Computed values

Crystal & Space group & Functional & Bulk modulus B [GPa] & lab value \\
\hline
BaCaSb & P4/nmm & PET-MAD-S 1.6 (machine-learned potential) & 31 & - \\
Cu2NiCo3 & P4mm & PET-OMat-S (machine-learned potential) & 170 & - \\
Mg2SbN3 & C2/c & DFT-PBEsol & 130 & - \\
IrPd3Ge2Si2 & P4mm & PET-OMat-S (machine-learned potential) & 147 & - \\
GeBi2Se2Te2 & R-3m & DFT (LDA) & 54 & - \\
In6ZnBa & P4/mmm & PET-MAD-S 1.6 (machine-learned potential) & 43 & - \\
hafnium germanate & I-4m2 & DFT (r2SCAN) & 195 & HfGeO4 (I41/a): bulk modulus 242 GPa \\
Al9Ag2Cu4 & C2/m & EAM (force field) & 109 & - \\